compound; space group; functional; energy of formation [eV/atom]
LaAg3Si2; Cmmm; SOGGA; -0.28